Computed values

Au2ZnSiS3Te (Cm) (on the lattice of Au2CdSiS3Te) was studied in PBEsol, where its average distance from each atom to its closest neighbor equals 2.312 Å and its average distance from the Zn site to its 6 nearest neighbors equals 2.708 Å.
Rb$_3$NbSe$_3$Te (Cmc2$_1$) (40% unlike-species pairs, Cm ordering) was studied in HSE06, where its ΔE$_f$ equals -1.2 eV/atom.
KScSe$_2$ (P4/mbm) was studied in AM05, where its theoretical energy band gap equals 0.8 eV.
Within PBEsol, Mg$_4$Mo$_2$N (I4/mmm) is found to have a ΔE$_f$ of 0.4 eV/atom.
SnB$_2$O$_3$F$_2$ (P31m) was studied in SevenNet-0 (machine-learned potential) (remark: without LO-TO splitting), where its highest Γ-point phonon frequency equals 974 1/cm.
RhAgCu5Al (Pmm2) (+3.38% shear strain between [010] and [001]) was studied in r2SCAN, where its average distance from each atom to its closest neighbor equals 2.526 Å and its minimum distance from Ag to its nearest neighbors equals 2.576 Å.
ordered CdS$_{0.5}$Se$_{0.5}$ (Cccm) was studied in HSE06, where its theoretical energy band gap equals 0.7 eV.
ZrNi7 (P-6m2) was studied in PBEsol, where its magnetic moment equals 0.1 Bohr magnetons per atom.